DFT results

Compound; Symmetry; Theory; Remark; Elastic constant C11 [GPa]; Elastic constant C12 [GPa]; Elastic constant C13 [GPa]; Elastic constant C33 [GPa]; Elastic constant C44 [GPa]; experiment
alpha-Hg; R-3m; DFT (r2SCAN); doubtful: the cell is unstable against strain in DFT; 16.47; 16.31; 11.12; 21.62; -5.18; C11 = 36 GPa (trigonal, single crystal, solid mercury), C12 = 28.9 GPa (rhombohedral, single crystal, 83 K, adiabatic), C13 = 30.3 GPa (trigonal, single crystal, solid mercury), C33 = 50.5 GPa (rhombohedral, single crystal, 83 K), C44 = 12.9 GPa (rhombohedral, single crystal, 83 K, adiabatic)
WTaCP; P3m1, trigonal; PET-OMAD-S (machine-learned potential); -; 212.8; 229.6; 131.6; 272.7; 25.53; -